Simulation summary

Eu4Se3F4 (Amm2) by r2SCAN meta-GGA → volume 20.7 Å³/atom